Computed values

With r²SCAN, we obtain for Ba₄MgAgSn₄ (#8) (remark: doubtful: the cells may differ in a second way, such as a distortion that only some of them made, so their differences needn't come from the stated change) a formation energy referenced to the C2/m phases of Ba₂AgSn₂ and Ba₂MgSn₂ of 7.716 meV per atom.